Calculated properties

Ni6Fe2O9 (No. 148); HSE06; heat of formation: -1.5 eV/atom
Hf12Ti35Re (No. 38); r2SCAN; heat of formation: 0.0 eV/atom
Heusler TiMnCo2; r2SCAN; heat of formation: -0.4 eV/atom
Ti3TaC3N (No. 221); r2SCAN; heat of formation: -1.2 eV/atom
Ca3RuO6 (R-3); r2SCAN; heat of formation: -2.4 eV/atom
CuMg4O5 (No. 2); r2SCAN+U; heat of formation: -2.6 eV/atom
HgZnCl4 (I222); r2SCAN+rVV10; heat of formation: -1.1 eV/atom
Li60AgNb11O60 (P2/m); r2SCAN; heat of formation: -2.4 eV/atom